TASK on r²SCAN geometries predicts that the coherent twin boundary on (111) in InSb in F-43m (a rotation twin, under 2% tensile biaxial strain in the plane, repeated every 34 Å) (remark: not checked against measurements) has a computed narrowing of the energy gap Eg of 0.060 eV, a valence-band offset relative to the perfect crystal (positive when the edge is higher) of 0.055 eV and a conduction-band-edge shift with respect to the defect-free crystal, ΔE_CBM of -0.005 eV.